* CaCAs2 [R-3m]: DFT (r2SCAN) calculated density 2.789 g cm⁻³, average distance from each atom to its closest neighbor 2.077 Å, unit-cell parameter a 4.759 Å, unit-cell edge length c 18.39 Å, mean distance between the As site and its first-shell neighbors 1.754 Å